Compound, System, Theory, Remark, Result
amorphous InGaZnO_x (In/Ga/Zn molar ratio 2/1/2), "O atom (bonded to 3 In and 1 Zn; 2.23 Å from the defect) at an O vacancy holding two H (charge +2; as one H on metal and a hydroxyl; the missing O was bonded to 2 In and 1 Zn; nearest metals In at 1.8 Å, Zn at 2.5 Å, Zn at 2.7 Å, In at 2.8 Å and Zn at 3.2 Å)", HSE06 on r2SCAN geometries, such values missed their lab check; a learned potential made the glass; the structure isn't a minimum in HSE06; includes a lasting rearrangement of the glass, quadrupole coupling C_Q of ¹⁷O 2.47 MHz
amorphous Ga-Zn oxide (Ga:Zn = 1:2), "O atom (bonded to 1 Ga and 2 Zn; to 1 Ga and 3 Zn without the defect; 2.80 Å from the defect) at an O vacancy holding one H (charge +1; as H on metal; the missing O was bonded to 4 Zn; nearest metals Zn at 1.7 Å, Zn at 2.0 Å, Zn at 2.2 Å, Zn at 2.7 Å and Zn at 3.2 Å)", r2SCAN meta-GGA, such values missed their lab check; a learned potential made the glass, quadrupole coupling C_Q of ¹⁷O 5.89 MHz; field-gradient asymmetry η 0.71
amorphous Ga-Zn oxide (Ga:Zn = 1:5), "O atom (bonded to 1 Ga and 3 Zn; 3.21 Å from the defect) at an O vacancy (charge +2; the missing O was bonded to 1 Ga and 2 Zn; nearest metals Zn at 2.0 Å, Zn at 2.7 Å, Ga at 2.7 Å, Zn at 2.8 Å and Zn at 3.0 Å)", HSE06 on r2SCAN geometries, such values missed their lab check; a learned potential made the glass; includes a lasting rearrangement of the glass, quadrupole coupling C_Q of ¹⁷O 4.01 MHz
amorphous InGaZnO_x (In/Ga/Zn molar ratio 1/3/2), "O atom (bonded to 2 In and 2 Zn; 2.99 Å from the defect) at an O vacancy (charge 0; the missing O was bonded to 1 In and 2 Zn; nearest metals Zn at 1.8 Å, In at 1.8 Å, Zn at 1.8 Å, In at 3.4 Å and In at 3.4 Å)", HSE06 on r2SCAN geometries, such values missed their lab check; a learned potential made the glass, quadrupole coupling C_Q of ¹⁷O 0.77 MHz
amorphous InGaZnO_x (In/Ga/Zn molar ratio 2/3/1), "O atom (bonded to 3 In and 1 Zn; 3.96 Å from the defect) at an O vacancy (charge +2; the missing O was bonded to 3 In and 1 Ga; nearest metals In at 2.4 Å, In at 2.4 Å, In at 2.5 Å, Ga at 2.6 Å and Ga at 2.6 Å)", r2SCAN meta-GGA, such values missed their lab check; a learned potential made the glass; includes a lasting rearrangement of the glass, quadrupole coupling C_Q of ¹⁷O -1.49 MHz; field-gradient asymmetry η 0.88
amorphous InGaZnO_x (In/Ga/Zn molar ratio 3/1/1), "O atom (bonded to 1 In and 3 Zn; to 1 In and 2 Zn without the defect; 3.20 Å from the defect) at an O vacancy holding one H (charge -1; as H on metal; the missing O was bonded to 2 In and 2 Zn; nearest metals Zn at 1.7 Å, In at 2.2 Å, Zn at 2.3 Å, In at 2.6 Å and Zn at 3.7 Å)", LAK on r2SCAN geometries, "such values missed their lab check; a learned potential made the glass; it may ionize in a larger cell; metals trap two of the electrons, and in HSE06 such forms are almost never as stable as charge +1", quadrupole coupling C_Q of ¹⁷O -2.31 MHz
amorphous InGaZnO_x (In/Ga/Zn molar ratio 1/3/6), "O atom (bonded to 1 In and 2 Zn; 2.93 Å from the defect) at an O vacancy holding two H (charge 0; as two H on metals; the missing O was bonded to 4 Zn; nearest metals Zn at 1.8 Å, Zn at 2.1 Å, Zn at 2.4 Å, Zn at 2.8 Å and Ga at 3.4 Å)", LAK on r2SCAN geometries, such values missed their lab check; a learned potential made the glass, quadrupole coupling C_Q of ¹⁷O 4.19 MHz
amorphous oxide of In and Ga in the atomic ratio 2:1, "O atom (neighbours In at 2.03 Å (which has 4 O), In at 2.04 Å (4 O), In at 2.12 Å (6 O); 1.82 Å from the defect) at an O vacancy (charge +2; the missing O was bonded to 3 In and 1 Ga; nearest metals In at 2.3 Å, Ga at 2.4 Å, In at 2.5 Å, In at 3.2 Å and Ga at 3.5 Å)", LAK on r2SCAN geometries, such values missed their lab check; a learned potential made the glass, quadrupole coupling C_Q of ¹⁷O 4.86 MHz; field-gradient asymmetry η 0.30
amorphous InGaZnO_x (In/Ga/Zn molar ratio 1/1/4), "O atom (bonded to 4 Zn; 3.26 Å from the defect) at an O vacancy with one H 2.9 Å away (charge -1; as H on metal; the missing O was bonded to 4 Zn; the metals nearest to the vacant site are Zn at 1.1 Å, Zn at 1.6 Å, Zn at 2.2 Å, Zn at 3.2 Å and Zn at 3.3 Å)", r2SCAN meta-GGA, "such values missed their lab check; a learned potential made the glass; metals trap two of the electrons, and in HSE06 such forms are almost never as stable as charge +1; includes a lasting rearrangement of the glass", quadrupole coupling C_Q of ¹⁷O -2.16 MHz; field-gradient asymmetry η 0.34
amorphous In-Ga-Zn oxide (In:Ga:Zn = 1:1:2), "O atom (bonded to 1 In and 2 Zn at 1.91 to 2.06 Å), defect-free, quenched sample 7", r2SCAN meta-GGA, such values missed their lab check; a learned potential made the glass, quadrupole coupling C_Q of ¹⁷O 5.11 MHz; field-gradient asymmetry η 0.17
amorphous oxide of In and Zn in the atomic ratio 2:1, "O atom (of a hydroxyl; neighbours Zn at 2.00 Å (which has 4 O), In at 2.32 Å (6 O), In at 2.46 Å (6 O); H at 0.969 Å; 0.97 Å from the defect) at an O vacancy holding two H (charge +2; as one H on metal and a hydroxyl; the missing O was bonded to 1 In and 2 Zn; nearest metals Zn at 1.7 Å, In at 2.1 Å, Zn at 2.5 Å, In at 3.4 Å and In at 3.5 Å)", r2SCAN meta-GGA, such values missed their lab check; a learned potential made the glass, quadrupole coupling C_Q of ¹⁷O -6.13 MHz; field-gradient asymmetry η 0.44
amorphous oxide of In and Zn in the atomic ratio 1:3, "O atom (bonded to 2 In and 2 Zn; to 1 In and 3 Zn without the defect; 2.99 Å from the defect) at an O vacancy holding two H (charge +2; as one H on metal and a hydroxyl; the missing O was bonded to 4 Zn; nearest metals Zn at 1.9 Å, Zn at 1.9 Å, Zn at 2.1 Å, Zn at 3.2 Å and Zn at 3.4 Å)", r2SCAN meta-GGA, "such values missed their lab check; a learned potential made the glass; the sign means little, as η is near 1", quadrupole coupling C_Q of ¹⁷O -1.25 MHz; field-gradient asymmetry η 0.92
amorphous oxide of Ga and Zn in the atomic ratio 2:1, "O atom (bonded to 3 Ga at 1.84 to 1.94 Å), defect-free, quenched sample 4", HSE06 on r2SCAN geometries, such values missed their lab check; a learned potential made the glass, quadrupole coupling C_Q of ¹⁷O 4.33 MHz
amorphous oxide of In and Ga in the atomic ratio 1:5, "O atom (bonded to 3 Ga at 1.83 to 2.02 Å), defect-free, quenched sample 8", r2SCAN meta-GGA, such values missed their lab check; a learned potential made the glass, quadrupole coupling C_Q of ¹⁷O 5.28 MHz; field-gradient asymmetry η 0.38
amorphous In-Zn oxide (In:Zn = 1:2), "O atom (bonded to 1 In and 3 Zn; 2.98 Å from the defect) at an O vacancy holding two H (charge 0; as two H on metals; the missing O was bonded to 2 In and 2 Zn; nearest metals In at 2.1 Å, Zn at 2.2 Å, Zn at 2.4 Å, In at 2.8 Å and Zn at 3.0 Å)", LAK on r2SCAN geometries, such values missed their lab check; a learned potential made the glass; includes a lasting rearrangement of the glass, quadrupole coupling C_Q of ¹⁷O -2.25 MHz
amorphous oxide of Ga and Zn in the atomic ratio 1:1, "O atom (bonded to 2 Ga and 1 Zn; 3.29 Å from the defect) at an O vacancy with one H 2.2 Å away (charge -1; as H on metal; the missing O was bonded to 1 Ga and 3 Zn; the metals nearest to the vacant site are Ga at 1.5 Å, Zn at 1.7 Å, Zn at 1.8 Å, Zn at 2.0 Å and Ga at 3.3 Å)", HSE06 on r2SCAN geometries, such values missed their lab check; a learned potential made the glass; metals trap two of the electrons, quadrupole coupling C_Q of ¹⁷O 5.58 MHz
amorphous oxide of In and Ga in the atomic ratio 3:1, "O atom (bonded to 3 In and 1 Ga at 1.91 to 2.49 Å), defect-free, quenched sample 6", HSE06 on r2SCAN geometries, such values missed their lab check; a learned potential made the glass, quadrupole coupling C_Q of ¹⁷O -1.16 MHz
amorphous InGaZnO_x (In/Ga/Zn molar ratio 10/1/1), "O atom (bonded to 2 In and 1 Ga at 1.81 to 2.11 Å) (the lower in coupling of 2 such), defect-free, quenched sample 5", r2SCAN meta-GGA, such values missed their lab check; a learned potential made the glass, quadrupole coupling C_Q of ¹⁷O 4.11 MHz; field-gradient asymmetry η 0.82
amorphous InGaZnO_x (In/Ga/Zn molar ratio 3/2/1), "O atom (bonded to 2 In and 1 Ga at 1.86 to 2.09 Å), defect-free, quenched sample 6", HSE06 on r2SCAN geometries, such values missed their lab check; a learned potential made the glass, quadrupole coupling C_Q of ¹⁷O 5.21 MHz
amorphous In-Ga-Zn oxide (In:Ga:Zn = 1:2:1), "O atom (bonded to 3 Ga at 1.84 to 1.90 Å), defect-free, quenched sample 7", HSE06 on r2SCAN geometries, such values missed their lab check; a learned potential made the glass, quadrupole coupling C_Q of ¹⁷O 5.43 MHz
amorphous oxide of In and Zn in the atomic ratio 1:1, "O atom (bonded to 3 In and 1 Zn; 3.12 Å from the defect) at an O vacancy holding two H (charge +2; as one H on metal and a hydroxyl; the missing O was bonded to 3 In and 1 Zn; nearest metals Zn at 1.8 Å, In at 2.2 Å, In at 2.3 Å, In at 2.8 Å and In at 3.0 Å)", LAK on r2SCAN geometries, such values missed their lab check; a learned potential made the glass, quadrupole coupling C_Q of ¹⁷O -2.94 MHz
amorphous InGaZnO_x (In/Ga/Zn molar ratio 4/1/1), "O atom (bonded to 3 In and 1 Zn at 2.06 to 2.29 Å), defect-free, quenched sample 7", r2SCAN meta-GGA, "such values missed their lab check; a learned potential made the glass; the sign means little, as η is near 1", quadrupole coupling C_Q of ¹⁷O -2.58 MHz; field-gradient asymmetry η 0.91
amorphous InGaZnO_x (In/Ga/Zn molar ratio 1/4/1), "O atom (bonded to 3 Ga at 1.85 to 1.94 Å), defect-free, quenched sample 5", r2SCAN meta-GGA, such values missed their lab check; a learned potential made the glass, quadrupole coupling C_Q of ¹⁷O 4.06 MHz; field-gradient asymmetry η 0.40
amorphous In2O3, "O atom (bonded to 4 In at 2.15 to 2.28 Å), defect-free, quenched sample 6", HSE06 on r2SCAN geometries, such values missed their lab check; a learned potential made the glass, quadrupole coupling C_Q of ¹⁷O 2.33 MHz
amorphous InGaZnO_x (In/Ga/Zn molar ratio 2/1/3), "O atom (bonded to 1 In, 1 Ga and 1 Zn; 2.69 Å from the defect) at an O vacancy (charge +2; the missing O was bonded to 3 In and 1 Zn; nearest metals In at 2.3 Å, In at 2.3 Å, In at 2.4 Å, Zn at 2.8 Å and Zn at 3.3 Å)", HSE06 on r2SCAN geometries, such values missed their lab check; a learned potential made the glass, quadrupole coupling C_Q of ¹⁷O 5.60 MHz
amorphous Ga2O3, "O atom (bonded to 3 Ga; 2.93 Å from the defect) at interstitial H (charge -1; as a hydroxyl; nearest metals Ga at 2.4 Å, Ga at 2.5 Å, Ga at 2.8 Å, Ga at 3.0 Å and Ga at 3.0 Å)", HSE06 on r2SCAN geometries, such values missed their lab check; a learned potential made the glass; metals trap two of the electrons; includes a lasting rearrangement of the glass, quadrupole coupling C_Q of ¹⁷O 5.37 MHz
amorphous InGaZnO_x (In/Ga/Zn molar ratio 5/1/6), "O atom (bonded to 2 In and 2 Zn; to 1 In and 3 Zn without the defect; 2.58 Å from the defect) at an O vacancy holding one H (charge +1; as H on metal; the missing O was bonded to 1 In and 2 Zn; nearest metals Zn at 1.9 Å, Zn at 2.0 Å, In at 2.3 Å, Zn at 2.8 Å and Zn at 3.1 Å)", r2SCAN meta-GGA, such values missed their lab check; a learned potential made the glass; includes a lasting rearrangement of the glass, quadrupole coupling C_Q of ¹⁷O 1.46 MHz; field-gradient asymmetry η 0.87
a-InGaZnO4 at a low density of 5.24 g/cm³, "O atom (bonded to 2 Ga and 2 Zn; 3.84 Å from the defect) at an O vacancy with one H 2.6 Å away (charge -1; as H on metal; the missing O was bonded to 2 In and 2 Zn; the metals nearest to the vacant site are In at 1.6 Å, In at 2.0 Å, Zn at 2.2 Å, Zn at 2.3 Å and Ga at 3.4 Å)", r2SCAN meta-GGA, "such values missed their lab check; a learned potential made the glass; metals trap two of the electrons, and in HSE06 such forms are almost never as stable as charge +1", quadrupole coupling C_Q of ¹⁷O 3.74 MHz; field-gradient asymmetry η 0.72
amorphous oxide of In and Ga in the atomic ratio 1:1, "O atom (bonded to 1 In and 2 Ga; to 2 In and 2 Ga without the defect; 2.51 Å from the defect) at an O vacancy (charge +2; the missing O was bonded to 3 In and 1 Ga; nearest metals In at 2.3 Å, Ga at 2.4 Å, In at 2.6 Å, In at 2.8 Å and In at 3.8 Å)", LAK on r2SCAN geometries, such values missed their lab check; a learned potential made the glass, quadrupole coupling C_Q of ¹⁷O 3.61 MHz
amorphous oxide of In and Ga in the atomic ratio 1:2, "O atom (bonded to 1 In and 2 Ga; 3.88 Å from the defect) at an O vacancy (charge +2; the missing O was bonded to 1 In and 2 Ga; nearest metals Ga at 1.8 Å, In at 2.1 Å, Ga at 2.6 Å, Ga at 3.2 Å and In at 3.3 Å)", LAK on r2SCAN geometries, such values missed their lab check; a learned potential made the glass; includes a lasting rearrangement of the glass, quadrupole coupling C_Q of ¹⁷O 6.09 MHz